- Cd2SnS3 in Immm: TASK (remark: doubtful: the gap is so narrow that the bands may be crossed or inverted) calculated smallest direct gap 1.684 eV
- C15Bi2O15W3 in No. 2, pressure: 1.5 GPa: DFT-LDA calculated smallest direct gap 1.995 eV
- W4Se5S3 in Cm, -0.75% uniaxial strain along [010]: r2SCAN+D3(BJ) calculated smallest direct gap 1.507 eV
- zinc gallium sulfide (ZnGa2S4) in No. 164: rev-vdW-DF2 calculated smallest direct gap 0.574 eV